OH-terminated α-cristobalite SiO2(101) with 4.9 single Si-OH groups per nm², band of the Si-O stretch of OH bonded to Si (mixed with the motion of the slab's own bonds; 3 modes per cell) at the reacting site after the step Hf-O-H* + ZnEt2 → Hf-O-ZnEt* + C2H6 (earlier: HfCl4 binds at O-H and loses Cl as HCl, then H2O replaces the grafted group's Cl with OH, releasing HCl (three times)), 1.6 nm² surface cell by r2SCAN+rVV10 (remark: such values missed their lab check in r2SCAN+rVV10; the product may have lower forms) → position of the band's lowest-lying mode in the harmonic approximation 932 cm^-1, maximum harmonic wavenumber among the band's modes 974 cm^-1, harmonic vibrational frequency for an electric field normal to the surface 952 cm^-1, harmonic vibrational wavenumber for polarisation in the surface plane 944 cm^-1
amorphous InGaZnO4 with 6.9 OH per nm², band of the antisymmetric C-H stretch of CH3 bonded to N (the higher in wavenumber of 2 such; 2 modes per cell) at the reacting site before the step O-H* + O-SiMe2(NMe2)* → (O)2SiMe2* + HNMe2 (earlier: SiMe2(NMe2)2 binds at O-H and loses NMe2 as HNMe2), 1.2 nm² cell by r2SCAN+rVV10 (remark: such values missed their lab check in r2SCAN+rVV10; one small patch, and a learned potential made the glass) → position of the band's lowest-lying mode in the harmonic approximation 3082 cm^-1, maximum harmonic wavenumber among the band's modes 3110 cm^-1
pristine Rh(111), band of the bend of CH bonded to two C and Rh (mixed with the C-C stretch of CH bonded to two C and Rh; the highest in wavenumber of 6 such; 2 modes per cell) at the reacting site after the step RuCp2 → Ru(C5H5)* + C5H5*, 1.0 nm² surface cell by r2SCAN+rVV10 (remark: such values missed their lab check in r2SCAN+rVV10; the product may have lower forms) → position of the band's lowest-lying mode in the harmonic approximation 1361 cm^-1, maximum harmonic wavenumber among the band's modes 1386 cm^-1
Ru(0001)-(2×2)-O (hcp hollow, 1/4 ML), band of the C-C stretch of CH bonded to two C and Ru (mixed with the bend of CH bonded to two C and Ru; the 2nd highest in wavenumber of 4 such; 2 modes per cell) at the reacting site after the step RuCp2 → Ru(C5H5)* + C5H5*, 1.0 nm² surface cell by r2SCAN+rVV10 (remark: such values missed their lab check in r2SCAN+rVV10; the product may have lower forms) → position of the band's lowest-lying mode in the harmonic approximation 1315 cm^-1, maximum harmonic wavenumber among the band's modes 1321 cm^-1
otherwise H-passivated (110) surface of Si, band of the bend of SiH bonded to three Si (the lower in wavenumber of 2 such; 2 modes per cell) at the reacting site after the step Ge2H6(g) → GeH3* + GeH3* (at two bonded surface atoms (bare Ge and bare Ge)), 1.3 nm² surface cell by r2SCAN+rVV10 (remark: the product may have lower forms) → position of the band's lowest-lying mode in the harmonic approximation 609 cm^-1, maximum harmonic wavenumber among the band's modes 617 cm^-1
bare (0001) surface of α-Al2O3, band of the C-H stretch of CH3 bonded to N (the higher in wavenumber of 2 such; 2 modes per cell) at the reacting site after the step SiMe2(NMe2)2 → SiMe2(NMe2)* + NMe2*, 1.4 nm² surface cell by r2SCAN+rVV10 (remark: such values missed their lab check in r2SCAN+rVV10; other bonds also changed, which the equation doesn't show; the product may have lower forms) → position of the band's lowest-lying mode in the harmonic approximation 3046 cm^-1, maximum harmonic wavenumber among the band's modes 3052 cm^-1
bare Ir(111), band of the scissor of NH2 bonded to two Ir (2 modes per cell) at the reacting site after the step N2H4 → NH2* + NH2* (N2H4 dissociates at its N-N bond), 1.0 nm² cell by r2SCAN+rVV10 (remark: such values missed their lab check in r2SCAN+rVV10; the product may have lower forms) → position of the band's lowest-lying mode in the harmonic approximation 1525 cm^-1, maximum harmonic wavenumber among the band's modes 1531 cm^-1
β-Si3N4(0001) with 6.0 NH2 and 6.0 NH per nm², band of the Si-N stretch of NH2 bonded to Hf and Si (mixed with the motion of the slab's own bonds; 5 modes per cell) at the reacting site before the step N-HfCl3* + N2H4 → N-HfCl2(NHNH2)* + HCl (earlier: HfCl4 binds at N-H and loses Cl as HCl), 1.5 nm² cell by r2SCAN+rVV10 (remark: such values missed their lab check in r2SCAN+rVV10) → position of the band's lowest-lying mode in the harmonic approximation 768 cm^-1, maximum harmonic wavenumber among the band's modes 841 cm^-1, harmonic vibrational frequency for an electric field normal to the surface 829 cm^-1, harmonic vibrational wavenumber for polarisation in the surface plane 784 cm^-1
(111)-oriented diamond with hydrogen termination (one H per topmost C), band of the C-H stretch of CH bonded to three C (5 modes per cell) at the reacting site before the step C-H* + Hf(NMe2)4 → C-Hf(NMe2)3* + HNMe2, 0.9 nm² surface cell by r2SCAN+rVV10 → position of the band's lowest-lying mode in the harmonic approximation 2915 cm^-1, maximum harmonic wavenumber among the band's modes 2929 cm^-1
hydroxylated monoclinic ZrO2(001), with 7.5 bridging OH per nm², band of the rock of CH3 bonded to Si (mixed with the antisymmetric Si-C stretch of CH3 bonded to Si; the 2nd highest in wavenumber of 3 such; 2 modes per cell) at the reacting site after the step O-H* + SiMe3(NMe2) → O-SiMe3* + HNMe2, 1.1 nm² cell by r2SCAN+rVV10 (remark: such values missed their lab check in r2SCAN+rVV10; the product may have lower forms) → position of the band's lowest-lying mode in the harmonic approximation 750 cm^-1, maximum harmonic wavenumber among the band's modes 767 cm^-1
(OH + H)/Ge(100)-(2×1) with one pair on every dimer and all pairs oriented alike along the row, band of the rock of CH3 bonded to N (mixed with the antisymmetric N-C stretch of CH3 bonded to N; the 3rd highest in wavenumber of 3 such; 6 modes per cell) at the reacting site after the step O-H* + Hf(NMe2)4 → O-Hf(NMe2)3* + HNMe2, 1.3 nm² surface cell by r2SCAN+rVV10 (remark: the product may have lower forms) → position of the band's lowest-lying mode in the harmonic approximation 1078 cm^-1, maximum harmonic wavenumber among the band's modes 1115 cm^-1
MgO(100), clean surface, band of the umbrella of CH3 bonded to Si (2 modes per cell) at the reacting site after the step SiMe3(NMe2) → SiMe3* + NMe2*, 1.4 nm² surface cell by r2SCAN+rVV10 (remark: such values missed their lab check in r2SCAN+rVV10; the product may have lower forms) → position of the band's lowest-lying mode in the harmonic approximation 1265 cm^-1, maximum harmonic wavenumber among the band's modes 1271 cm^-1
pristine Mo(110), band of the antisymmetric C-H stretch of CH3 bonded to Al (2 modes per cell) at the reacting site after the step AlMe3 → AlMe2* + Me*, 1.1 nm² surface cell by r2SCAN+rVV10 (remark: such values missed their lab check in r2SCAN+rVV10; the product may have lower forms) → position of the band's lowest-lying mode in the harmonic approximation 3079 cm^-1, maximum harmonic wavenumber among the band's modes 3097 cm^-1
bare W(110), band of the bend of CH bonded to two C and W (mixed with the C-C stretch of CH bonded to two C and W; the highest in wavenumber of 7 such; 3 modes per cell) at the reacting site after the step aniline → NHPh* + H* (aniline dissociates at a bond to H), 1.1 nm² cell by r2SCAN+rVV10 (remark: such values missed their lab check in r2SCAN+rVV10; the product may have lower forms) → position of the band's lowest-lying mode in the harmonic approximation 1322 cm^-1, maximum harmonic wavenumber among the band's modes 1367 cm^-1